Calculated properties

Q: What does vdW-DF3-opt2 give for TiWN2 (P3m1, #156)?
A: The mean density of states in a window of roughly ±0.2 eV centred on EF is 0.635 states/eV per atom.

Q: What does PBEsol0 give for Zn substituting for Al (site 2 of 3) in ScGa3Al3N7 (Cm) (1 in 9)?
A: The calculated largest gap near EF is 2.817 eV, the calculated energy gap between occupied and unoccupied states is 1.815 eV, the net μ_spin per cell is 1 μ_B and the highest spin moment of any atom is 0.556 μ_B.

Task: estimate the MACE-MPA-0 (machine-learned potential) result for Sn_Al (site 3 of 4) in ScHf3Al8 (P3m1, #156) (substituted fraction x = 1/24).
Answer: substitution energy 1.06 eV

Task: estimate the HSE06 result for Br_S in O3-LiTiS2 (12.5% Br substitution).
Answer: mean density of states in a window of roughly ±0.4 eV centred on EF 0.362 states/eV per atom

Task: estimate the HSE06 result for O_C (site 2 of 2) in Ta4AlC3 (P63/mmc, #194) (16.7% O substitution) (remark: doubtful: the cells may differ in a second way, such as a distortion that only some of them made, so their differences needn't come from the stated change).
Answer: mean density of states in a window of roughly ±0.4 eV centred on EF 0.294 states/eV per atom

Task: estimate the r2SCAN result for P_S (site 1 of 5) in CdZn5S5Se (Cm, #8) (substituted fraction x = 1/15).
Answer: substitution energy 2.56 eV

Task: estimate the r2SCAN result for Ta_Cu in wurtz-stannite Cu2CdSiS4 (substituted fraction x = 1/8).
Answer: net μ_spin per cell 1.926 μ_B and highest spin moment of any atom 0.761 μ_B

Task: estimate the BEEF-vdW result for Al_Ga in Ta2MoGa (P4/mmm, #123) (substituted fraction x = 1/8).
Answer: mean density of states in a window of roughly ±0.4 eV centred on EF 0.601 states/eV per atom

Q: What does MS-B86bl give for Si_Sn^{×} in ordered Nb2CSi0.5Sn0.5 (P-6m2, #187) (32 atoms per supercell, pure elements as reference) (remark: doubtful: it includes the strain energy of another functional's geometry)?
A: The formation energy is 0.21 eV.

Task: estimate the PBEsol result for V_Ni^{×} (7-fold site) in ordered Sr0.5Ca0.5Ni2Sn (P-6m2, #187) (32-site supercell).
Answer: mean density of states in a window of roughly ±0.4 eV centred on EF 0.655 states/eV per atom

Task: estimate the vdW-DF2 result for the (101) facet of Ag2Cu5 (I4/mmm, #139) (film thickness 8.2 Å).
Answer: mean density of states in a window of roughly ±0.2 eV centred on EF 0.284 states/eV per atom

Q: What does HSE06 give for Se_As (site 3 of 4) in In3Ga3P2As4 (P1, #1) (substituted fraction x = 1/8) (remark: doubtful: it includes the strain energy of another functional's geometry)?
A: The substitution energy is 0.37 eV.

Q: What does HISS give for the (11-20) facet of CdSnS2 (P63mc, #186) (film thickness 4.0 Å)?
A: The calculated Eg^dir is 2.941 eV.

Q: What does r2SCAN give for P substituting for Sb in Zr5TaSb2 (C2/c) (1 in 8)?
A: The mean density of states in a window of roughly ±0.4 eV centred on EF is 0.781 states/eV per atom.

Task: estimate the N12 result for Hf5Ge4 (P63/mcm, #193).
Answer: mean density of states in a window of roughly ±0.4 eV centred on EF 0.455 states/eV per atom

Q: What does HSE06 give for Cs4Al4AsTe7 (P1) (far pair)?
A: The calculated largest gap near EF is 1.544 eV, the calculated energy gap between occupied and unoccupied states is 1.411 eV, the net μ_spin per cell is 2 μ_B, the highest spin moment of any atom is 0.416 μ_B and the defect–defect interaction energy (negative if attractive) is 0.004 eV.

Task: estimate the r2SCAN+SOC result for the (110) facet of Sc2PdAu (P4/mmm, #123) (film thickness 4.7 Å).
Answer: workfunction 3.54 eV

Task: estimate the PBEsol result for CaScSb (I4/mmm).
Answer: bulk modulus K 53 GPa

Q: What does HSE06 give for Zr2Pd2InBi (I-42d, #122)?
A: The calculated VBM–CBM gap is 0.60 eV.

Q: What does r2SCAN give for a neutral Ca vacancy in Ca2Ni4ZnP3 (P-4m2) (30-atom cell, from the pure elements)?
A: The formation energy is 3.37 eV.

Task: estimate the PBEsol result for Fe6Pt2PdNi (P4mm, #99).
Answer: mean density of states in a window of roughly ±0.4 eV centred on EF 0.933 states/eV per atom, near-EF spin polarization -35.46 % and highest spin moment of any atom 2.907 μ_B

Q: What does PBEsol give for the (001) facet of NbGaF6 (Fm-3m, #225) (film thickness 9.0 Å)?
A: The calculated Eg^dir is 3.421 eV.

Q: What does r2SCAN give for As_O (site 2 of 3) in Ca3MgO4 (Pmmm, #47) (substituted fraction x = 1/16)?
A: The unit-cell edge length a is 3.471 Å, the cell length b is 4.702 Å, the cell length c is 6.828 Å, the average nearest-neighbor distance at the 6-coordinate dopant site is 2.633 Å and the ΔV_atom/V_atom is 9.207 %.

Task: estimate the r2SCAN result for V_Ta^{×} in Sr3Ta4O12 (Im-3, #204) (38-site supercell).
Answer: average outward displacement of the defect's nearest neighbors 0.110 Å and maximum host-atom displacement 0.346 Å